DFT results

Compound; Space group; Method; Average force constant of the Au atoms from DFT-PBEsol [N/m]
NdAu2Si2; No. 139; PBEsol, harmonic; 93